Computed values

AlCr3V in Cm by r2SCAN + SOC -> orbital moments (spins along [0.11 0 1], V) -0.021 μB
Ag3In on ZnO(000-1) by r2SCAN with HSE06 band edges (remark: this method failed its lab check) -> electron barrier 0.43 eV, hole barrier 2.07 eV
PtSr8Si2O14 in C2, Al dopant on a Si site (Al(Si)), at the chemical potential limit most favorable to the defect by r2SCAN with HSE06 band edges (remark: further charges may be stable) -> formation energy with Fermi level at valence band top (charge 0) 0.27 eV
LiH3As2O7 in C2/m, holes by HSE06 + SOC (remark: The holes are so heavy that they may hop rather than move in bands, which the calculation assumes) -> highest power factor over relaxation time (300 K) 4.8 ×10¹⁰ W/(m K² s), highest power factor over relaxation time (600 K) 7.5 ×10¹⁰ W/(m K² s), highest power factor over relaxation time (900 K) 8.4 ×10¹⁰ W/(m K² s)
Au2Ir2La5 in Cmce, recoil-free γ-ray resonance absorption by iridium-193 by r²SCAN -> quadrupole splitting (Ir) -2.26 mm/s, field gradient Vzz (Ir) -13.9 ×10²¹ V/m², field gradient's asymmetry (Ir) 0.56
Pt2RhCa2 in Immm by r²SCAN -> field gradient Vzz (Pt) -17.8 ×10²¹ V/m², field gradient's asymmetry (Pt) 0.86
Na3NpO6H2 in Fdd2, conduction electrons by r2SCAN + SOC (remark: The undoped crystal's own electrons and holes change the coefficient by 10 μV/K or more up to 10¹⁸ per cm³ at 600 K and up to 10²⁰ at 900 K, and the second set's often at heavier doping and lower temperature too. Those values, of which some even have their sign reversed, hang on the gap, and on giving electrons and holes the same relaxation time. r2SCAN usually makes a gap too narrow. HSE06 gives these bands a gap of 3.14 eV; The electrons are so heavy that they may hop rather than move in bands, which the calculation assumes) -> Seebeck coefficient at 600 K (doping 1e+18 per cm³) -802 μV/K
IrHfCaO6 in P-31c by r²SCAN -> net moment 0.00 μB/atom
Al0.6875In0.3125N/GaN interface, strained to GaN (0001) by HSE06 + SOC (remark: the electron barrier from the first layer into the second missed its lab check) -> calculated first layer's gap 3.204 eV
Pd6CrV in P4/mmm by r2SCAN + SOC -> magnetic anisotropy constant 0.10 MJ/m³, magnetic anisotropy energy 0.038 meV per magnetic atom
BaScAs in P4/nmm by r2SCAN+rVV10 -> lowest plasmon 8.57 eV
amorphous O66.67Sn33.33, Mn dopant on a Sn site (Mn(Sn)), mean value for the sites sampled by HSE (remark: this method failed its lab check; a learned potential made the glass) -> transition level above valence band (0/-1) 1.95 eV, transition level below conduction band (0/-1) 0.36 eV
Bi4Au3Ce3 in I-43d, temp. 300 K by r2SCAN+rVV10 -> median free path (heat carriers) 55 nm, median speed (heat carriers) 1.6 km/s, median lifetime (heat carriers) 31 ps
HgPb2O2I2 in C2/m by r2SCAN+rVV10 -> rms displacement at 298 K (Pb, c) 0.115 Å, rms displacement at 298 K (Hg, c) 0.123 Å
V3WFe2 in Cmmm by r2SCAN + SOC -> orbital moments (spins along b, W) -0.013 μB, orbital moments (spins along a, W) -0.014 μB
TaCa3N3 in Cmcm by r2SCAN shifted to the HSE06 gap -> refractive index at 589 nm 2.13
Al3O3N in R-3m, Si dopant on an Al site (Si(Al)), Wyckoff position 9d at (0.5, 0, 0.5), chemical potential limit that minimizes the defect formation energy by r2SCAN with HSE06 band edges (remark: further charges may be stable) -> formation energy with Fermi level in mid gap 0.52 eV
AlZnNiCo in P4mm by r²SCAN (remark: The state that began with all its spins parallel has lost its moments, and lies 43 meV per spin above this order in r2SCAN, which is far less than parallel spins do in the model. So its spins don't follow the model, and none of these values can be relied on) -> Neel temperature 277 K, Curie Weiss temperature -789 K, fastest magnon speed 230 km/s, slowest magnon speed 98 km/s
ScBiSr2O6 in P21/c, Bi antisite on the Sc site (Bi(Sc)) by r2SCAN with HSE06 band edges (remark: further charges may be stable) -> transition level above valence band (+2/0) 2.25 eV, transition level below conduction band (+2/0) 1.46 eV
Ta2Pt3Se8 in Pbam, As on Se's site, site 4g at 0.03 0.84 0 by HSE -> transition level above valence band (0/-1) 0.47 eV, transition level below conduction band (0/-1) 0.70 eV
Pt2LaBa in R-3m by r²SCAN -> field gradient Vzz (Pt) 0.17 ×10²¹ V/m², field gradient's asymmetry (Pt) 0.00
La2PtZn3Ga4 in P-4m2 by r²SCAN -> field gradient Vzz (Pt) -8.55 ×10²¹ V/m², field gradient's asymmetry (Pt) 0.00
Sc2FeSi2 in Immm by r2SCAN + SOC -> orbital moments (spins along [0 1 −0.68], Sc) -0.008 μB, orbital moments (spins along [0 1 −0.68], Fe) 0.049 μB, orbital moments (spins along [0 1 0.55], Sc) -0.003 μB, orbital moments (spins along [0 1 0.55], Fe) 0.050 μB
MnCo2AuN in P4/mmm by r2SCAN + SOC -> magnetic anisotropy constant 0.99 MJ/m³, magnetic anisotropy energy 0.12 meV per magnetic atom, magnetic anisotropy field 1.8 T, magnetic hardness parameter 0.81, bound on the energy product 376 kJ/m³